First-principles data

With DFT-r2SCAN, we obtain for CuVS₃ (Pnma) a hole mass (along a) of 0.85 m_e, a hole mass (along b) of 0.94 m_e and a hole mass (along c) of 3.1 m_e.
Calculations on KBeSbSe₃ (P2₁/m) with r2SCAN+rVV10 yield a hole mass (along b) of 0.63 m_e, a hole mass (at 2° from [101]) of 0.74 m_e and a hole mass (at 4° from [10−1]) of 15 m_e.
With r2SCAN+rVV10, we obtain for La₃BiS₆ (R3̄) a hole mass (in the ab plane) of 1.9 m_e and a hole mass (along c) of 1.0 m_e.
With r2SCAN+U, we obtain for ScCrTaO₆ (P4₂nm) a hole mass (in the ab plane) of 1.8 m_e and a hole mass (along c) of 3.0 m_e.
Calculations on Sr3In2F12 (P4/mbm) with DFT-r2SCAN yield a hole mass (in the ab plane) of 40 m_e and a hole mass (along c) of 14 m_e.
With DFT-r2SCAN, we obtain for Yb(IO₃)₃ (P2₁/c) a hole mass (at 17° from [10−1]) of 7.5 m_e, a hole mass (along b) of 12 m_e and a hole mass (at 19° from [101]) of 17 m_e.
With r2SCAN+rVV10, we obtain for HgInSeBr (P3m1) a hole mass (in the ab plane) of 3.2 m_e and a hole mass (along c) of 0.21 m_e.
With r2SCAN+rVV10, we obtain for In2S3 (Cm) a hole mass (at 6° from the normal to the ab plane) of 0.37 m_e, a hole mass (along b) of 2.3 m_e and a hole mass (at 6° from a) of 3.5 m_e.
With r2SCAN+rVV10, we obtain for K₂ScCrSe₄ (P2/m) a hole mass (along a) of 0.44 m_e, a hole mass (along b) of 0.59 m_e and a hole mass (normal to the ab plane) of 3.9 m_e.
With r2SCAN+rVV10, we obtain for C₄H₁₄N₂O₇S₂Zn (P1̄) a hole mass (along [1−10]) of 1.9 m_e and a hole mass (at 5° from [110]) of 33 m_e.
With r2SCAN+rVV10, we obtain for Cs₂NpBr₂Cl₄ (I4/mmm) a hole mass (in the ab plane) of 10 m_e and a hole mass (along c) of 7.0 m_e.
Calculations on potassium germanium bromide (P2₁/m) with r2SCAN+rVV10 yield a hole mass (at 2° from a) of 1.6 m_e, a hole mass (along b) of 2.4 m_e and a hole mass (at 2° from the normal to the ab plane) of 17 m_e.
Calculations on Na₃PtF₇ (Cm) with DFT-r2SCAN yield a hole mass (at 7° from a) of 49 m_e.
Calculations on CsTlPbBr₆ (P312) with r2SCAN+rVV10 yield a hole mass (in the ab plane) of 9.7 m_e and a hole mass (along c) of 13 m_e.
With DFT-r2SCAN, we obtain for BaPbCu2F8 (I422) a hole mass (in the ab plane) of 6.7 m_e.
Calculations on CaTi₂SnO₆ (Amm2) with DFT-r2SCAN yield a hole mass (along c) of 0.57 m_e, a hole mass (along b) of 2.9 m_e and a hole mass (along a) of 3.4 m_e.
With r2SCAN+U, we obtain for O3-potassium chromite a hole mass (in the ab plane) of 5.9 m_e and a hole mass (along c) of 13 m_e.
With r2SCAN+U, we obtain for BaMoF₅ (P2₁2₁2₁) a hole mass (along a) of 3.4 m_e.
With r2SCAN+rVV10, we obtain for Rb₃K₃PbBr₈ (R3̄m) a hole mass (in the ab plane) of 4.2 m_e and a hole mass (along c) of 7.4 m_e.
Calculations on MnInPaO6 (P312) with r2SCAN+U yield a hole mass (in the ab plane) of 3.4 m_e and a hole mass (along c) of 1.7 m_e.
With DFT-r2SCAN, we obtain for K3Sc2NpS6 (C2/m) a hole mass (along a) of 5.2 m_e.
Calculations on Sr3SbBO3 (P63/mmc) with DFT-r2SCAN yield a hole mass (in the ab plane) of 3.1 m_e and a hole mass (along c) of 5.0 m_e.
With r2SCAN+rVV10, we obtain for K3Ce2ErS6 (C2/m) a hole mass (along b) of 34 m_e and a hole mass (along a) of 34 m_e.
Calculations on C12H14Br2CuN2 (P21/c) with r2SCAN+rVV10 yield a hole mass (along a) of 4.9 m_e.